{"formula": "perovskite calcium iridate", "xc": "HSE06", "hole effective mass along the heaviest direction [m_e]": 2.0, "m*_DOS,h [m_e]": 4.3, "valence band effective density of states Nv at 300 K [cm^-3]": 2.2e+20}